HSE12 run on (100)-oriented CuRh surface (No. 141), thickness t = 11.1 Å finished: work function Φ = 5.07 eV
PBEsol run on Nb2CSe2, Si on the C site in a sheet, 1-in-9 replacement (remark: doubtful) finished: substitutional energy = 1.87 eV
HSE06 run on (110)-oriented NiPtSb4 surface (No. 10), thickness t = 6.3 Å finished: EA = 4.43 eV
rev-vdW-DF2 run on SrCaMgP2 (Cmc21) finished: hole effective mass (harmonic mean over directions) = 0.446 m_e